Calculated properties

Within r2SCAN, RuGa [Pm-3m] (with the lattice vectors of RuSi) is found to have a calculated bandgap of 0.00 eV. Within r2SCAN+rVV10, Sn2Al [I4/mmm] (-3% uniaxial strain along [110]) is found to have a calculated bandgap of 0.00 eV. Within PBE0, Sr2ZrTiO6 [P4mm] is found to have a calculated bandgap of 4.17 eV. BaAl2HfO6 [P4/mmm] was studied in HSE06@PBE, where its calculated bandgap equals 3.83 eV. Within SCAN, ordered TiSi0.5Ge1.5 [C2] (-0.5% uniaxial strain parallel to [001]) is found to have a calculated bandgap of 0.00 eV. Within HSE06, ordered MoS0.5Te1.5 [P3m1] is found to have a calculated bandgap of 0.70 eV. Li2BiNbO6 [R-3] (at 2 GPa) was studied in HSE06, where its calculated bandgap equals 2.66 eV. ordered Hf0.5Zr0.5O2 [P-4m2] was studied in mBJ, where its calculated bandgap equals 5.49 eV.